AM05 predicts that rhombohedral nickel trifluoride (R-3c) has a largest local spin magnetic moment μ_spin of 0.772 μ_B.
r2SCAN gives Al2 Cu2 Pt1 (Cm) a ρ_calc of 9.390 g/cc, a nearest-neighbor distance averaged over all atoms of 2.548 Å, a lattice parameter along the a axis of 8.463 Å, a cell parameter along the b axis of 3.639 Å, a c-axis length of 6.005 Å and a conventional unit-cell parameter β of 134.0 deg.
PBEsol+DMFT gives V3CN2 (Ima2) (on the lattice of Ta3CN2) a largest long-lived d-shell local moment in the paramagnetic state of 0.156 μ_B, an instantaneous d-shell moment (maximum over sites) of 1.775 μ_B and a quasiparticle mass enhancement 1/Z of 1.313.
HSE06 gives Ag2 In2 Se3 Te1 (C2) a theoretical smallest direct gap of 0.914 eV.
LDA gives Ag1 Ca1 Se4 Sr1 Y1 (P2/m) a mean atomic volume of 24.5 Å³/atom.
PBEsol+D3(BJ) predicts that Cu1 Ga1 Se1 Te1 (Cc) has a mean atomic volume of 24.0 Å³/atom.
r2SCAN gives B1 strontium oxide (uniaxial strain ε = -2.4% along [111]) an E_strained − E_unstrained of 4.198 meV/atom and a tension-positive uniaxial stress of -3.184 GPa.
BEEF-vdW predicts that open-framework silicon (Si24) (Cmcm) (uniaxial [010] strain of +1.6%, laterally clamped) has a wavenumber of the lowest-lying optical phonon at the Brillouin zone centre (negative if imaginary) of 56.65 cm⁻¹.
TASK gives Cd1 Mg2 O4 Zn1 (I-42m) an electron band mass of 0.33 m_0.
PBEsol gives Al3 As2 Sb1 (Imm2) (+4.5% (010) biaxial strain, out-of-plane dimension fixed) a theoretical energy band gap of 0.74 eV.
r2SCAN gives Ca1 Cd3 Mg2 (P4/mmm) a wavenumber of the lowest-lying optical phonon at the Brillouin zone centre (negative if imaginary) of 65.60 cm⁻¹.
HSE06 predicts that Ga1 Re3 (Fm-3m) (using the Mn3Ga cell parameters) has a density of states within about 0.2 eV of the Fermi energy of 0.793 states/eV per atom.